First-principles data

| Compound | Symmetry | System | Functional | Remark | Result |
|---|---|---|---|---|---|
| monoclinic Cu₂CdSiSeS₃ | Cm | S monovacancy, 2a (0.89, 0, 0.74) | r²SCAN with HSE06 band edges | - | no. of unpaired e⁻ (charge +2) 0.00; no. of unpaired e⁻ (charge 0) 0.00; no. of unpaired e⁻ (charge -1) 1 |
| orthorhombic Mo₂O₄(P₂O₇) | Pnma | O monovacancy, 4c (0.05, 0.25, 0.08) | r²SCAN with HSE06 band edges | further charges may be stable | no. of unpaired e⁻ (charge +2) 0.00; no. of unpaired e⁻ (charge +1) 1; no. of unpaired e⁻ (charge 0) 0.00 |
| orthorhombic Ba₄PtTi₂O₁₀ | Cmce | Ti monovacancy | r²SCAN with HSE06 band edges | further charges may be stable | no. of unpaired e⁻ (charge -4) 0.00 |
| normal spinel Mg₂TiO₄ | - | substitutional Li impurity at the Mg site | r²SCAN with HSE06 band edges | further charges may be stable | no. of unpaired e⁻ (charge 0) 1; no. of unpaired e⁻ (charge -1) 0.00 |
| alpha-MoO₃ | - | O monovacancy, 4c (0.23, 0.25, 0.03) | r²SCAN+rVV10 with HSE06 band edges | further charges may be stable | no. of unpaired e⁻ (charge +2) 0.00; no. of unpaired e⁻ (charge +1) 1 |
| monoclinic GaAl₂N₃ | Cm | antisite N on the Ga sublattice, 2a (0, 0, 0) | r²SCAN with HSE06 band edges | - | no. of unpaired e⁻ (charge +2) 0.00; no. of unpaired e⁻ (charge +1) 1; no. of unpaired e⁻ (charge 0) 0.00; no. of unpaired e⁻ (charge -1) 1; no. of unpaired e⁻ (charge -2) 0.00; no. of unpaired e⁻ (charge -3) 1 |
| monoclinic PdGeO₄ | C2/m | Pd monovacancy | r²SCAN+rVV10 with HSE06 band edges | - | no. of unpaired e⁻ (charge +2) 0.00; no. of unpaired e⁻ (charge +1) 1; no. of unpaired e⁻ (charge 0) 2; no. of unpaired e⁻ (charge -1) 3; no. of unpaired e⁻ (charge -2) 2 |
| monoclinic Al₄SnSe₇ | Pc | native Al interstitial | r²SCAN+rVV10 with HSE06 band edges | further charges may be stable | no. of unpaired e⁻ (charge +3) 0.00; no. of unpaired e⁻ (charge +2) 1; no. of unpaired e⁻ (charge +1) 0.00; no. of unpaired e⁻ (charge -1) 0.00 |
| monoclinic RbLaW₂O₈ | C2/m | antisite W on the La sublattice | r²SCAN with HSE06 band edges | - | no. of unpaired e⁻ (charge +3) 0.00; no. of unpaired e⁻ (charge +2) 1; no. of unpaired e⁻ (charge +1) 2; no. of unpaired e⁻ (charge 0) 3; no. of unpaired e⁻ (charge -2) 3; no. of unpaired e⁻ (charge -3) 2 |
| KY3F10 | Fm-3m | Ba on K's site | r²SCAN with HSE06 band edges | - | no. of unpaired e⁻ (charge +1) 0.00; no. of unpaired e⁻ (charge 0) 1; no. of unpaired e⁻ (charge -1) 0.00 |
| AgAuCl4 | C2/c | F on Cl's site, site 8f at 0.12 0.02 0.41 | r²SCAN+rVV10 with HSE06 band edges | - | no. of unpaired e⁻ (charge +1) 1; no. of unpaired e⁻ (charge 0) 0.00 |
| spinel ZnRh₂O₄ | - | antisite Rh on the Zn sublattice | r²SCAN with HSE06 band edges | - | no. of unpaired e⁻ (charge +1) 0.00; no. of unpaired e⁻ (charge 0) 3; no. of unpaired e⁻ (charge -1) 2 |
| cubic Ca₃Zn₃Te₂O₁₂ | Ia3̄d | antisite Zn on the Te sublattice | r²SCAN with HSE06 band edges | - | no. of unpaired e⁻ (charge 0) 2; no. of unpaired e⁻ (charge -2) 2; no. of unpaired e⁻ (charge -3) 1; no. of unpaired e⁻ (charge -4) 0.00 |
| Li4Ta3NbO12 | R3 | Ta vacancy, site 3a at 0 0 0.39 | r²SCAN with HSE06 band edges | - | no. of unpaired e⁻ (charge +3) 2; no. of unpaired e⁻ (charge +2) 1; no. of unpaired e⁻ (charge +1) 0.00; no. of unpaired e⁻ (charge 0) 1; no. of unpaired e⁻ (charge -5) 0.00 |
| beta-Li₃TaO₄ | C2/c | antisite Li on the Ta sublattice | r²SCAN with HSE06 band edges | - | no. of unpaired e⁻ (charge -3) 1; no. of unpaired e⁻ (charge -4) 0.00 |
| cubic ordered Hg₀.₂₅Cd₀.₇₅S | P4̄3m | antisite S on the Cd sublattice | r²SCAN+rVV10 with HSE06 band edges | further charges may be stable | no. of unpaired e⁻ (charge +2) 0.00; no. of unpaired e⁻ (charge +1) 1; no. of unpaired e⁻ (charge 0) 0.00; no. of unpaired e⁻ (charge -2) 0.00 |
| cubic HfV₂O₇ | Pa3̄ | substitutional F impurity at the O site, Wyckoff position 24d at (0.06, 0.7, 0.41) | r²SCAN with HSE06 band edges | further charges may be stable | no. of unpaired e⁻ (charge +1) 0.00; no. of unpaired e⁻ (charge 0) 1 |
| monoclinic In₃AsSe₃ | Cm | substitutional P impurity at the Se site, 2a (0.68, 0, 0.53) | r²SCAN+rVV10 with HSE06 band edges | further charges may be stable | no. of unpaired e⁻ (charge 0) 1; no. of unpaired e⁻ (charge -1) 0.00 |
| Sr2VN3 | C2/c | Si on N's site, site 8f at 0.22 0.34 0.37 | r²SCAN with HSE06 band edges | - | no. of unpaired e⁻ (charge +3) 0.00; no. of unpaired e⁻ (charge +2) 1; no. of unpaired e⁻ (charge +1) 0.00; no. of unpaired e⁻ (charge -1) 0.00 |
| open-framework Si (Si24) | Cmcm | N on Si's site, site 8f at 0 0.03 0.09 | r²SCAN with HSE06 band edges | - | no. of unpaired e⁻ (charge +1) 0.00; no. of unpaired e⁻ (charge 0) 1; no. of unpaired e⁻ (charge -1) 0.00 |
| cubic BaZrO₃ | Pm3̄m | antisite Zr on the Ba sublattice | r²SCAN with HSE06 band edges | further charges may be stable | no. of unpaired e⁻ (charge +2) 0.00; no. of unpaired e⁻ (charge +1) 1 |
| 2H-MoS2 | P63/mmc | interstitial As | r²SCAN+rVV10 with HSE06 band edges | further charges may be stable | no. of unpaired e⁻ (charge +3) 0.00; no. of unpaired e⁻ (charge +2) 1; no. of unpaired e⁻ (charge -1) 0.00 |
| orthorhombic CsErCdTe₃ | Cmcm | Te monovacancy, at (0, 0.38, 0.54), Wyckoff 8f | r²SCAN+rVV10 with HSE06 band edges | further charges may be stable | no. of unpaired e⁻ (charge +2) 0.00; no. of unpaired e⁻ (charge +1) 1; no. of unpaired e⁻ (charge 0) 0.00 |
| double perovskite Sr₂YTaO₆ | - | antisite Ta on the Y sublattice | r²SCAN with HSE06 band edges | further charges may be stable | no. of unpaired e⁻ (charge +2) 0.00; no. of unpaired e⁻ (charge +1) 1 |
| ZrMo2O8 | C2/m | interstitial O | r²SCAN+rVV10 with HSE06 band edges | - | no. of unpaired e⁻ (charge +4) 0.00; no. of unpaired e⁻ (charge +3) 1; no. of unpaired e⁻ (charge +2) 0.00; no. of unpaired e⁻ (charge +1) 1; no. of unpaired e⁻ (charge 0) 0.00; no. of unpaired e⁻ (charge -2) 0.00 |
| alpha-Si3N4 | P31c | Ca on Si's site, site 6c at 0.08 0.51 0 | r²SCAN with HSE06 band edges | - | no. of unpaired e⁻ (charge -1) 1; no. of unpaired e⁻ (charge -2) 0.00 |
| KC3O4N3 | C2/m | N vacancy, site 8j at 0.11 0.26 0.79 | r²SCAN with HSE06 band edges | - | no. of unpaired e⁻ (charge 0) 1; no. of unpaired e⁻ (charge -1) 0.00 |
| tetragonal BaGaAlTe₄ | P4/nbm | substitutional Mg impurity at the Al site | r²SCAN+rVV10 with HSE06 band edges | - | no. of unpaired e⁻ (charge 0) 1; no. of unpaired e⁻ (charge -1) 0.00 |
| rhombohedral Y₆MoO₁₂ | R3̄ | substitutional C impurity at the O site, at (0.03, 0.22, 0.4), Wyckoff 18f | r²SCAN with HSE06 band edges | further charges may be stable | no. of unpaired e⁻ (charge +4) 0.00; no. of unpaired e⁻ (charge +3) 1 |
| orthorhombic CaSc₂S₄ | Pnma | native Sc interstitial | r²SCAN with HSE06 band edges | further charges may be stable | no. of unpaired e⁻ (charge +3) 0.00; no. of unpaired e⁻ (charge +2) 1; no. of unpaired e⁻ (charge +1) 2 |
| rhombohedral Ba₃Lu₄O₉ | R3 | substitutional Zr impurity at the Lu site, 3a (0, 0, 0.3) | r²SCAN with HSE06 band edges | further charges may be stable | no. of unpaired e⁻ (charge +1) 0.00; no. of unpaired e⁻ (charge 0) 1 |
| Ca6Sb2AsP | P21/c | O on Sb's site | r²SCAN+rVV10 with HSE06 band edges | - | no. of unpaired e⁻ (charge +1) 0.00; no. of unpaired e⁻ (charge 0) 1; no. of unpaired e⁻ (charge -1) 0.00 |